Calculated properties

[r2SCAN meta-GGA] Sc3PdC4 (Immm): colour parameter L* = 73, redness (a*) = -1, b* (CIELAB color) = 12, chroma C* = 12
[r2SCAN meta-GGA] tetragonal La-Au compound La4Au (#87): colour parameter L* = 85, redness (a*) = 0.00, b* (CIELAB color) = 2, chroma C* = 2
[r2SCAN meta-GGA] HoNiGa2 (Cmcm): colour parameter L* = 78, redness (a*) = 4, b* (CIELAB color) = 7, chroma C* = 8
[r2SCAN meta-GGA] ZrPtZn3 (P21/m): colour parameter L* = 77, redness (a*) = 2, b* (CIELAB color) = 4, chroma C* = 5
[r2SCAN meta-GGA] tetragonal V-Fe-Rh compound VFe2Rh (#123): colour parameter L* = 84, redness (a*) = -1, b* (CIELAB color) = 1, chroma C* = 1
[r2SCAN meta-GGA] monoclinic Co-Ni-Ir compound CoNi2Ir (#10): colour parameter L* = 85, redness (a*) = 2, b* (CIELAB color) = 0.00, chroma C* = 2
[r2SCAN meta-GGA] ScRhPdAl (F-43m): colour parameter L* = 68, redness (a*) = 13, b* (CIELAB color) = -1, chroma C* = 13
[r2SCAN meta-GGA] CaCoRuSi2 (I-4m2): colour parameter L* = 73, redness (a*) = 0.00, b* (CIELAB color) = 8, chroma C* = 8
[r2SCAN meta-GGA] Ti4CoGe (P4/mcc): colour parameter L* = 76, redness (a*) = 1, b* (CIELAB color) = 0.00, chroma C* = 1
[r2SCAN meta-GGA] Pd4Ag3Te (I4/mmm): colour parameter L* = 80, redness (a*) = 0.00, b* (CIELAB color) = 6, chroma C* = 6
[r2SCAN meta-GGA] Sr2Pd3PtGe4 (P-4m2): colour parameter L* = 84, redness (a*) = -1, b* (CIELAB color) = 17, chroma C* = 17
[r2SCAN meta-GGA] Ba4Bi3MgO12 (Im-3m): colour parameter L* = 46, redness (a*) = -1, b* (CIELAB color) = -5, chroma C* = 5
[r2SCAN meta-GGA] hexagonal Mg-Pt-Cu-Zn compound Mg3Pt3CuZn2 (#189): colour parameter L* = 83, redness (a*) = -1, b* (CIELAB color) = 9, chroma C* = 9
[r2SCAN meta-GGA] hexagonal ordered Mg0.5Zn4.5Cu (#191): colour parameter L* = 88, redness (a*) = 2, b* (CIELAB color) = -3, chroma C* = 3
[r2SCAN meta-GGA] PdAu5In2 (Pbam): colour parameter L* = 81, redness (a*) = 0.00, b* (CIELAB color) = 4, chroma C* = 4
[r2SCAN meta-GGA] ScNi2Zn3 (P6/mmm): colour parameter L* = 76, redness (a*) = -2, b* (CIELAB color) = -2, chroma C* = 2
[r2SCAN meta-GGA] trigonal rhodium silver boride (Rh2AgB) (#164): colour parameter L* = 78, redness (a*) = 2, b* (CIELAB color) = 9, chroma C* = 9
[r2SCAN meta-GGA] tetragonal Ta-Ru-In compound Ta2Ru3In (#123): colour parameter L* = 77, redness (a*) = -1, b* (CIELAB color) = -1, chroma C* = 2
[r2SCAN meta-GGA] NdPdTl (P-62m): colour parameter L* = 77, redness (a*) = 5, b* (CIELAB color) = 1, chroma C* = 5
[r2SCAN meta-GGA] Y3In (Immm): colour parameter L* = 77, redness (a*) = -2, b* (CIELAB color) = 0.00, chroma C* = 2
[r2SCAN meta-GGA] YRhSn (P-62m): colour parameter L* = 75, redness (a*) = -2, b* (CIELAB color) = 0.00, chroma C* = 2
[r2SCAN meta-GGA] monoclinic Ca-Cu-Al compound Ca2Cu2Al (#15): colour parameter L* = 87, redness (a*) = -1, b* (CIELAB color) = 3, chroma C* = 4
[r2SCAN meta-GGA] monoclinic yttrium nickel sulfide (Y4NiS3) (#13): colour parameter L* = 64, redness (a*) = 0.00, b* (CIELAB color) = 7, chroma C* = 7
[r2SCAN meta-GGA] rhombohedral manganese rhodium nitride (Mn2RhN) (#160): colour parameter L* = 79, redness (a*) = 1, b* (CIELAB color) = 2, chroma C* = 3